- barium calcium antimonide (BaCaSb4) (#6), biaxial ε∥ = -1%, (100) plane: PET-OMAD-S (machine-learned potential) strain-induced change in total energy 1.230 meV atom⁻¹, mean in-plane stress σ∥ (positive = tensile) -0.615 GPa